amorphous hydrogenated silicon carbonitride (a-SiCN:H) containing 39 at.% hydrogen (Si36N22C28H54 model), reaction Si-CH3 + HF → Si-F + CH4 of one molecule with one Si-CH3 bond, one bond chosen for a low TS, 1.87 Å long, coordination 2 N + 2 C at the attacked Si and 3 H + 1 Si at the leaving C, angles to the bond at that C 110°, 111°, 113°; PBE0-D3(BJ) on r2SCAN+rVV10 geometries (remark: not checked against measurements; the glass is a bond-switching model); initial-state energy (molecule next to the bond) referenced to the free gas and the bare glass: -0.66 eV
amorphous organosilicate dielectric (SiCOH) averaging 0.67 methyl groups per silicon atom (simulated as Si27C18O45H54), reaction Si-CH3 + HCl → Si-Cl + CH4 of one molecule with one Si-CH3 bond, one bond chosen for a low TS, 1.84 Å long, coordination 3 O + 1 C at the attacked Si and 3 H + 1 Si at the leaving C, angles to the bond at that C 109°, 112°, 112°; r2SCAN+rVV10 (remark: not checked against measurements; the glass is a bond-switching model); initial-state energy (molecule next to the bond) referenced to the free gas and the bare glass: -0.37 eV